Simulation summary

[GFN1-xTB (tight binding)] InP, under uniaxial strain of +1.5% in the [001] direction: E(ε) − E(0) = 0.891 meV/atom, axial stress under uniaxial loading (tensile positive) = 0.736 GPa
[r2SCAN+rVV10] GaSb, under uniaxial strain of +1% in the [001] direction: E(ε) − E(0) = 0.524 meV/atom, axial stress under uniaxial loading (tensile positive) = 0.624 GPa
[PBE+D3] LiInO2 in I41/amd, +2% biaxial strain in the (001) plane, other dimensions held: E(ε) − E(0) = 7.280 meV/atom, mean in-plane stress σ_∥ (positive = tensile) = 5.263 GPa
[PET-OMat-S (machine-learned potential)] MgZnSSe in P3m1, -0.5% biaxial strain in the (0001) plane: E(ε) − E(0) = 0.358 meV/atom, mean in-plane stress σ_∥ (positive = tensile) = -0.496 GPa
[WC] AlN, under biaxial strain of +2.4% in the (0001) plane: E(ε) − E(0) = 16.07 meV/atom, mean in-plane stress σ_∥ (positive = tensile) = 9.769 GPa
[MACE-MPA-0 (machine-learned potential)] InAlO₃ in R3m, under biaxial strain of +2.4% in the (0001) plane: E(ε) − E(0) = 12.21 meV/atom, mean in-plane stress σ_∥ (positive = tensile) = 6.936 GPa
[r2SCAN] BaAlGeH in P3m1, under biaxial strain of -2% in the (0001) plane: E(ε) − E(0) = 8.147 meV/atom, mean in-plane stress σ_∥ (positive = tensile) = -3.020 GPa
[PBEsol] NiSi3P4 in I-42m, +1% biaxial strain in the (001) plane: E(ε) − E(0) = 1.792 meV/atom, mean in-plane stress σ_∥ (positive = tensile) = 1.677 GPa
[PBEsol] Ga2AlN3 in P3m1, +1% biaxial strain in the (0001) plane: E(ε) − E(0) = 2.993 meV/atom, mean in-plane stress σ_∥ (positive = tensile) = 4.417 GPa
[GFN1-xTB (tight binding)] Cu in Fm-3m, -1.5% biaxial strain in the (001) plane: E(ε) − E(0) = 0.821 meV/atom, mean in-plane stress σ_∥ (positive = tensile) = -0.737 GPa
[PET-MAD-S 1.6 (machine-learned potential)] β-Sn in I41/amd, +1% biaxial strain in the (001) plane: E(ε) − E(0) = 1.687 meV/atom, mean in-plane stress σ_∥ (positive = tensile) = 0.960 GPa
[MACE-MPA-0 (machine-learned potential)] Nb, under biaxial strain of -0.75% in the (001) plane: E(ε) − E(0) = 1.569 meV/atom, mean in-plane stress σ_∥ (positive = tensile) = -1.856 GPa
[rSCAN] InN, under biaxial strain of -1.6% in the (0001) plane: E(ε) − E(0) = 7.174 meV/atom, mean in-plane stress σ_∥ (positive = tensile) = -4.617 GPa
[PBEsol] Mg2SiO4 in Fd-3m, +0.8% biaxial strain in the (001) plane: E(ε) − E(0) = 1.167 meV/atom, mean in-plane stress σ_∥ (positive = tensile) = 2.781 GPa
[LDA] MgZnO₂ in R3m, under biaxial strain of +1.5% in the (0001) plane: E(ε) − E(0) = 4.264 meV/atom, mean in-plane stress σ_∥ (positive = tensile) = 3.887 GPa
[PET-OMat-S (machine-learned potential)] AlAs, under uniaxial strain of +0.5% in the [111] direction: E(ε) − E(0) = 0.237 meV/atom, axial stress under uniaxial loading (tensile positive) = 0.628 GPa
[PET-MAD-S 1.6 (machine-learned potential)] hexagonal La₂O₃ in P-3m1, under uniaxial strain of -1% in the [11-20] direction: E(ε) − E(0) = 0.333 meV/atom, axial stress under uniaxial loading (tensile positive) = -0.635 GPa
[WC] zinc-blende BP in F-43m, under uniaxial strain of -0.75% in the [111] direction: E(ε) − E(0) = 0.822 meV/atom, axial stress under uniaxial loading (tensile positive) = -2.979 GPa
[LDA] zinc-blende ZnSe in F-43m, +1% biaxial strain in the (110) plane: E(ε) − E(0) = 1.637 meV/atom, mean in-plane stress σ_∥ (positive = tensile) = 1.163 GPa
[WC] NaCl-type SrSe, under biaxial strain of -3% in the (001) plane: E(ε) − E(0) = 22.13 meV/atom, mean in-plane stress σ_∥ (positive = tensile) = -4.338 GPa
[PBEsol] K2NiF4-type Ba₂SnO₄, under uniaxial strain of +1.6% in the [001] direction: E(ε) − E(0) = 1.891 meV/atom, axial stress under uniaxial loading (tensile positive) = 2.414 GPa
[SevenNet-l3i5 (machine-learned potential)] α-GeTe in R3m, under uniaxial strain of -3% in the [1-100] direction, other dimensions fixed: E(ε) − E(0) = 5.949 meV/atom, axial stress under uniaxial loading (tensile positive) = -2.308 GPa
[MEAM (force field)] 6H-SiC in P63mc, +1.6% uniaxial strain along [0001], other dimensions held: E(ε) − E(0) = 4.134 meV/atom, axial stress under uniaxial loading (tensile positive) = 7.881 GPa
[MACE-MPA-0 (machine-learned potential)] BeZnSeTe in R3m, under uniaxial strain of +2% in the [0001] direction: E(ε) − E(0) = 3.207 meV/atom, axial stress under uniaxial loading (tensile positive) = 2.193 GPa
[LDA] antifluorite Na₂Se, under uniaxial strain of +3% in the [001] direction: E(ε) − E(0) = 2.485 meV/atom, axial stress under uniaxial loading (tensile positive) = 1.253 GPa
[PBEsol] rock-salt MgS, under uniaxial strain of +3% in the [110] direction, other dimensions fixed: E(ε) − E(0) = 6.801 meV/atom, axial stress under uniaxial loading (tensile positive) = 4.125 GPa
[GFN1-xTB (tight binding)] zinc-blende AlP in F-43m, +2% uniaxial strain along [111]: E(ε) − E(0) = 3.119 meV/atom, axial stress under uniaxial loading (tensile positive) = 2.311 GPa
[rigid-ion Morse (force field)] ZnAl₂O₄ spinel in Fd-3m, under uniaxial strain of +0.8% in the [001] direction: E(ε) − E(0) = 0.257 meV/atom, axial stress under uniaxial loading (tensile positive) = 1.114 GPa
[PBEsol] ZnO, under uniaxial strain of +2% in the [0001] direction: E(ε) − E(0) = 2.041 meV/atom, axial stress under uniaxial loading (tensile positive) = 2.987 GPa
[MACE-MPA-0 (machine-learned potential)] InAlP₂ in P3m1, under biaxial strain of +1.6% in the (0001) plane: E(ε) − E(0) = 6.308 meV/atom, mean in-plane stress σ_∥ (positive = tensile) = 2.624 GPa
[PBEsol] Li₂O in Fm-3m, under biaxial strain of -3% in the (001) plane: E(ε) − E(0) = 10.75 meV/atom, mean in-plane stress σ_∥ (positive = tensile) = -7.568 GPa
[PBEsol] GaBAs₂ in P-4m2, under biaxial strain of -2% in the (001) plane: E(ε) − E(0) = 8.619 meV/atom, mean in-plane stress σ_∥ (positive = tensile) = -3.773 GPa